Simulation summary

Within LDA, a neutral vacant tin site (VSn) in Pb₃SnS₄ (lead tin sulfide) [P2₁/m, monoclinic] (32-atom supercell) is found to have a calculated HOMO-LUMO gap of 0.120 eV.